Simulation summary

At the PET-OMat-S (machine-learned potential) level, NaCaBi (space group F-43m) shows a polycrystalline P-wave velocity of 3.170 km s⁻¹, a S-wave velocity of the polycrystalline material of 1.824 km s⁻¹ and a θ_D from elastic constants of 183.1 K.
According to PET-OMat-S (machine-learned potential), Sn5Ge4Si (space group Imm2) (at 6 GPa) (remark: without LO-TO splitting) has an ω_max(Γ) of 364 cm⁻¹.
According to B3PW91, HgGa4Sb4Te (space group R3m) (+2% uniaxial strain parallel to [11-20]) has a calculated direct band gap of 0.575 eV.
At the HSE06 level, InGaAsBi (space group P-4m2) (remark: without LO-TO splitting) shows an ω_max(Γ) of 232 cm⁻¹.
At the WC level, VCr3Ru4 (space group Im-3m) (remark: doubtful: it includes the strain energy of another functional's geometry) shows an alloy formation enthalpy from the Pm-3m parent compounds VRu and CrRu of -15.14 meV per atom.
At the SevenNet-0 (machine-learned potential) level, TiNiSi4 (space group P4/mmm) (-0.8% biaxial strain in the (100) plane) shows a strain energy of 0.948 meV per atom and a mean in-plane stress (negative in compression) of -1.274 GPa.
At the r2SCAN level, CsCaBrCl2 (space group P4/mbm) shows a density of 3.235 g/cm^3, a mean nearest-neighbour distance of 2.940 angstrom, a unit cell dimension a of 7.591 angstrom, a cell length c of 5.768 angstrom, an average bond length from Cl to its 2 closest atoms of 2.715 angstrom and an average bond length from Br to its 2 closest atoms of 2.884 angstrom.
According to r2SCAN, Cs2KLaI6 (space group Fm-3m) has a volume per atom of 54.4 Å^3/atom.